DFT results

hybrid DFT (HSE06) run on polar Pca2₁ phase of HfO2 with 12.5 cat.% Tm and compensating vacancies on 3.12% of O sites, stress-free, one quasi-random Hf28Tm4O62 cell (remark: not checked against measurements) finished: bulk modulus (Voigt–Reuss–Hill average) = 205 GPa, shear modulus (Voigt–Reuss–Hill average) = 94 GPa
DFT (r2SCAN) run on amorphous phase of In-Ga-Zn-O with 3:1:2 cation stoichiometry, Zn atom (bonded to 6 O; 3.42 Å from the defect) at interstitial H (charge +1; as a hydroxyl; nearest metals Zn at 2.5 Å, In at 2.7 Å, Ga at 2.8 Å, Ga at 3.0 Å and In at 3.1 Å) (remark: such values missed their lab check; a learned potential made the glass; the structure isn't a minimum in HSE06) finished: C_Q (e²qQ/h) of ⁶⁷Zn = 15.6 MHz, asymmetry η_Q of the quadrupole coupling tensor = 0.53
r2SCAN+rVV10 run on β-phase Si3N4(0001) surface carrying 6.0 fluorine atoms and 6.0 NH groups per nm² on which 0.7 nitrogen atoms per nm² have then been exchanged for 3 F apiece, 1.50 nm² cell (remark: a rebuilt layer, which a real surface needn't reach) finished: mean Bader charge before modification of surface Si bonded to 1 F of the added atoms = 3.22 e, Q_Bader (mean, after modification) of surface Si bonded to 1 added F = 3.26 e, d_bb(Si–N), mean over intact back bonds, before modification, surface Si bonded to 1 added F = 1.737 Å, post-modification average Si–N back-bond distance (unbroken bonds) at surface Si sites with 1 added F = 1.717 Å
r2SCAN+rVV10 run on CH4 adsorbed on bare In0.5Ga0.5As(110), coverage 0.69 per nm², intact (remark: the alloy is an ordered stand-in) finished: deformation energy of the surface = 0.00 eV, adsorbate deformation energy = 0.00 eV, adsorbate-slab interaction energy, excluding deformation energies = -0.22 eV, E_ads,nl (nonlocal dispersion part of the adsorption energy) = -0.12 eV, adsorption ΔZPE = 0.02 eV, highest harmonic vibrational frequency of the adsorbate = 3137 cm⁻¹
RPBE//rev-vdW-DF2 run on an adlayer of (CH3)3CN on Mo/N-terminated β-Mo2N(001), 1.62 nm² cell (remark: not checked against measurements) finished: mean formation energy per adsorbate at 0.6 per nm², referenced to CH4(g), NH3(g) and H2(g) = 3.35 eV, mean formation energy per adsorbate at 1.2 per nm², referenced to CH4(g), NH3(g) and H2(g) = 3.37 eV, mean formation energy per adsorbate at 1.9 per nm², referenced to CH4(g), NH3(g) and H2(g) = 3.45 eV, mean formation energy per adsorbate at 2.5 per nm², referenced to CH4(g), NH3(g) and H2(g) = 3.74 eV, mean formation energy per adsorbate at 3.1 per nm², referenced to CH4(g), NH3(g) and H2(g) = 3.90 eV, mean formation energy per adsorbate at 3.7 per nm², referenced to CH4(g), NH3(g) and H2(g) = 3.98 eV
harmonic transition-state theory on optB88-vdW//rev-vdW-DF2 run on elementary step H2O* + F* → HF* + OH* on Ir(211) (remark: the same calculation in rev-vdW-DF2 missed its lab check on barriers; the saddle is mainly another motion than the bond's breaking) finished: log10 of the forward rate constant in s⁻¹ at 200 °C, per site at unit coverages = 8.4, log10 of the forward rate constant in s⁻¹ at 300 °C, per site at unit coverages = 8.8, log10 of the forward rate constant in s⁻¹ at 400 °C, per site at unit coverages = 9.1, log10(k_rev/s⁻¹) at 300 °C, per site at unit coverages = 9.6
optB88-vdW//rev-vdW-DF2 run on acac-release step BHOC(CH3)(CHC(CH3)(O))* ⟶ acac* + BH* at the Cu(111) surface, acac: acetylacetonate (remark: the same calculation in rev-vdW-DF2 missed its lab check) finished: reaction barrier measured from the adsorbed reactant = 1.06 eV
DFT (r2SCAN) run on a-GaZnO (Ga:Zn = 1:1), Zn atom (bonded to 4 O; 3.31 Å from the defect) at interstitial H (charge -1; as H on metal; nearest metals Zn at 1.7 Å, Zn at 1.8 Å, Ga at 2.5 Å, Zn at 3.1 Å and Ga at 3.3 Å) (remark: not checked against measurements; a learned potential made the glass; usually not the lowest form at this charge; without the cell's charged background, about 0.2 eV higher per unit of positive charge; with the core hole its sign may differ) finished: ΔE_B(Zn 1s, initial state) with respect to the pristine-film Zn average = 0.05 eV, defect-induced initial-state shift in the Zn 1s binding energy of the same atom = -0.14 eV
transition-state theory on ωB97M-V//r2SCAN+rVV10 run on amorphous SiO2 film surface with an areal OH density of 4.1/nm², reaction Mo(CO)6 → Mo(CO)5* + CO at a full inhibitor layer of trimethoxy(phenyl)silane (bound by SiPh(OMe)3 + H* → SiC8H11O2* + CH4O; 2.1 per nm²), 1.45 nm² cell, gas at 10 Pa (remark: not checked against measurements; from a constrained structure, not a true saddle; one patch of a glass that a learned potential made; the slab has a lower form; with estimated vibrations) finished: log10 of the net rate per site in s⁻¹ at 150 °C, ignoring competing reactions = -13.0, log10 of the net rate per site in s⁻¹ at 250 °C, ignoring competing reactions = -10.6, log10 of the net rate per site in s⁻¹ at 350 °C, ignoring competing reactions = -8.9
DFT (LDA) run on P42/nmc-phase ZrO2 (tetragonal), clamped to the polar phase's (011) plane at -2% biaxial strain, in its own lowest orientation (remark: not checked against measurements) finished: min(a_pc, b_pc, c_pc) = 5.011 Å, intermediate pseudocubic lattice constant = 5.011 Å, max(a_pc, b_pc, c_pc) = 5.109 Å
RPBE//rev-vdW-DF2 run on Si2H6(a) → SiH3SiH2(a) + H(a) on the Ru(0001) surface with a preadsorbed oxygen density of 11.8 atoms/nm², 1.02 nm² cell (remark: it may split as it lands; the reactant is unbound in this method, so this means little) finished: reaction barrier measured from the adsorbed reactant = 0.20 eV
HSE06 on r2SCAN geometries run on amorphous InGaZnO4 (a-InGaZnO4), Zn atom (bonded to 5 O; 3.97 Å from the defect) at interstitial H (charge -1; as a hydroxyl; nearest metals Ga at 2.3 Å, Ga at 2.4 Å, Zn at 2.4 Å, In at 2.6 Å and Zn at 2.7 Å) (remark: such values missed their lab check; a learned potential made the glass; it may ionize in a larger cell; metals trap two of the electrons, and in HSE06 such forms are almost never as stable as charge +1; includes a lasting rearrangement of the glass; the sign means little, as η is near 1) finished: C_Q (e²qQ/h) of ⁶⁷Zn = -12.0 MHz
RPBE//r2SCAN+rVV10 run on H-covered Ge(110), reaction GeH4(g) + H* → GeH3* + H2(g) (exchange with a surface group; the molecule's Ge atom gives one of its own H atoms to the leaving group, and takes the surface's) at a surface Ge atom, 1.36 nm² cell (remark: not checked against measurements) finished: pre-reaction adsorption energy, negative when bound = 0.08 eV, reaction energy with both reactants and products at infinite separation = -0.08 eV, reaction energy to the adsorbed product state, referenced to the separated reactants, before desorption = -0.06 eV, energy cost of desorbing the gaseous product from the surface = -0.02 eV
HISS run on diamond cubic Si in Fd-3m, Cl on Si's site, net spin 1 μB at charge +2 and 0 μB at charge +1 (remark: the spin is unsure; may be a broken-symmetry spin state; such barriers missed their lab check, and real ones can be far lower) finished: classical h⁺ capture barrier (CCD curve crossing, q_initial = +1) = 0.32 eV, Marcus barrier for valence-band hole capture by the +1 charge state = 0.02 eV
r2SCAN-D4//ωB97X-D3(BJ) run on gas-phase dissociation SiCl(OMe)2 → Si(OMe)2 + Cl (remark: not checked against measurements) finished: 0 K bond dissociation energy = 3.04 eV
RPBE//rev-vdW-DF2 run on reaction 13/2 RhSi(s) + Rh(acac)(CO)2(g) → 3/2 Rh5Si3(s) + 2 SiO2(s) + 21/4 C(s) + 7/4 CH4(g), acac: acetylacetonate (remark: this method missed its lab check, putting depositions too far uphill) finished: ZPE-uncorrected reaction energy (electronic energies only) = -8.37 eV, free energy change of the reaction at 200 °C, 1 bar of each gas = -8.19 eV, free energy change of the reaction at 300 °C, 1 bar of each gas = -8.15 eV, free energy change of the reaction at 400 °C, 1 bar of each gas = -8.10 eV
ωB97M-V/C-PCM//B3LYP-D4 run on conversion of HOCl and SiH(SiH3)3 to HCl and Si(OH)(SiH3)3 in an aqueous medium, undissociated molecules at 1 mol/L in pure water, no explicit solvent (remark: checked against only a few measurements) finished: Gibbs free energy of reaction at 25 °C = -307.2 kJ/mol
rev-vdW-DF2 run on reaction AlH(N(CH3)3)* → Al(N(CH3)3)* + H* on Al-terminated Al3Ti(110) (remark: the saddle has no imaginary mode on a rigid slab) finished: d_TS(Al-H), breaking bond = 3.40 Å, Bader charge on the adsorbate in the transition state (net) = -0.83 e, ΔE_ZPE‡ for the forward reaction = -0.02 eV
harmonic transition-state theory on rev-vdW-DF2 run on Langmuir–Hinshelwood step H2* + O* → OH* + H* on the (110) surface of Mo precovered with 10.7 O per nm², 1.12 nm² cell (remark: this method missed its lab check on clean surfaces' barriers; the layer has a lower arrangement that the search missed; the layer rearranges into a higher form than its reference, and a lower one may exist) finished: log10 of the forward rate constant in s⁻¹ at 200 °C, per site at unit coverages = -1.3, log10 of the forward rate constant in s⁻¹ at 300 °C, per site at unit coverages = 1.2, log10 of the forward rate constant in s⁻¹ at 400 °C, per site at unit coverages = 2.9
ωB97X-D3(BJ) run on gaseous As(CF3)⁺, doublet, rearranged, cation of: (trifluoromethyl)arsenic finished: Hirshfeld charge q(As) = 0.68 e, spin population (Hirshfeld) of the arsenic atom = 0.61
r2SCAN-D4//ωB97X-D3(BJ) run on gas-phase dissociative ionization e⁻ + BH2(tBu) → BH(tBu)⁺ (rearranged) + H + 2 e⁻ (remark: not checked against measurements) finished: 0 K thermochemical limit for the reaction = 9.98 eV
DD-RSH-CAM run on rhombohedral lead zirconium titanium oxide (Pb2ZrTiO6) in R3m, rhombohedral, La_Pb center, on the 3a site with 9 O neighbours at a mean 2.77 Å (remark: a lower state may be missing; this method missed its lab check on levels) finished: emission linewidth at 300 K for hole capture by the 0 charge state = 0.64 eV
HSE06 on r2SCAN geometries run on amorphous In-Ga-Zn oxide (In:Ga:Zn = 1:1:4), In atom (bonded to 5 O; to 6 O without the defect; 2.39 Å from the defect) at an O vacancy holding one H (charge +1; as H on metal; the missing O was bonded to 1 In and 3 Zn; nearest metals Zn at 1.9 Å, Zn at 1.9 Å, Zn at 1.9 Å, In at 2.4 Å and Zn at 3.4 Å) (remark: such values missed their lab check, which had only other elements; a learned potential made the glass) finished: QCC C_Q for In-115 = -417 MHz
PBE0-D3(BJ)//ωB97X-D3(BJ) run on F atom loss from gaseous CF3CF2CH3 to form CH3CFCF3, parent molecule: 1,1,1,2,2-pentafluoropropane (remark: not checked against measurements) finished: 0 K bond dissociation energy = 4.89 eV
DFT-PBEsol run on theta-TaN, Li_Ta center (remark: not checked against measurements) finished: formation energy relative to the unstrained crystal at -1.5% hydrostatic volume strain = -91 meV, formation energy relative to the unstrained crystal at +1.5% hydrostatic volume strain = 73 meV, E_f(ε) − E_f(0) for biaxial strain ε = -2% in the (001) plane = 0 meV, E_f(ε) − E_f(0) for biaxial strain ε = +2% in the (001) plane = -110 meV, formation energy relative to the unstrained crystal at -1% strain under [100] uniaxial stress = 10 meV, formation energy relative to the unstrained crystal at +1% strain under [100] uniaxial stress = -11 meV
rev-vdW-DF2 run on cyclo-C(CH3)(NCH3)N(CH3)SiH adsorbed on Co(0001) (remark: some starts fell apart, so it may be short-lived) finished: q_ads (Bader) = -0.21 e, change in work function due to adsorption of one adsorbate per 0.85 nm² = -1.37 eV, highest harmonic wavenumber of the adsorbate = 3002 cm⁻¹
LAK on r2SCAN geometries run on amorphous phase of In-Ga-Zn-O with 2:1:1 cation stoichiometry, In atom (neighbours O at 2.11, 2.16, 2.21, 2.24, 2.27 and 2.30 Å; nearest metal Zn at 3.17 Å; 4.74 Å from the defect) at an O vacancy holding one H (charge 0; as H on metal; the missing O was bonded to 3 In and 1 Zn; nearest metals In at 1.8 Å, Zn at 2.1 Å, In at 2.2 Å, In at 2.4 Å and Ga at 3.3 Å) (remark: a learned potential made the glass; it may ionize in a larger cell; this form is never the stable one in HSE06) finished: spin-up minus spin-down s-electron count in the atomic PAW sphere = 0.001 electrons, p component of the local spin magnetization in the PAW sphere = -0.002 electrons, d contribution to the atomic spin moment inside the PAW sphere = 0.000 electrons
r2SCAN + transition-state theory with r2SCAN vibrations run on monoclinic intermetallic AuAl in P21/m, monoclinic, V_Au-V_Al divacancy, cell with β = 92° (remark: this method missed its lab check on diffusion in compounds; a lower path may exist) finished: log10 of the defect's own diffusion coefficient in cm²/s at 300 °C across (100) = -9.0
ωB97M-V//PBE0-D3(BJ) run on gas-phase reaction Mo(NH2)5 → Mo(NH2)4 + NH2 (remark: not checked against measurements) finished: bond dissociation enthalpy at 298 K = 247.5 kJ/mol, Gibbs energy change on reaction at 298 K and 1 bar = 206 kJ/mol, Gibbs energy change on reaction at 500 K and 1 bar = 179 kJ/mol, Gibbs energy change on reaction at 700 K and 1 bar = 153 kJ/mol
DFT (r2SCAN) run on zinc blende Si0.5Ge0.5, Ta_i center, an ordered alloy, in the lowest form on its migration path (remark: not checked against measurements) finished: isotropic elastic dipole in charge state +1 with the Fermi level at the VBM (positive for lattice expansion) = 6.3 eV
ωB97M-V//ωB97X-D3(BJ) run on gaseous SiF(SH), name: fluoro(sulfanyl)silicon (remark: not checked against measurements) finished: vertical ionization energy = 9.67 eV, adiabatic ionisation potential (AIP) = 9.42 eV, EA (vertical) = 0.18 eV, AEA = 0.50 eV, anion VDE = 1.00 eV
DFT-PBEsol run on C in Fd-3m, interstitial Ni, neutral (remark: from a small supercell, whose images affect the defect strongly) finished: interatomic separation r(Ni-C) for the 3 C atoms closest to Ni = 1.72 Å, radial force constant k_r between Ni and each of its 3 nearest C neighbours = 26.3 eV/Å², interatomic distance r between Ni and its 4th–6th closest C atoms = 1.77 Å, bond-stretching force constant k between Ni and its 4th through 6th closest C atoms = 20.9 eV/Å²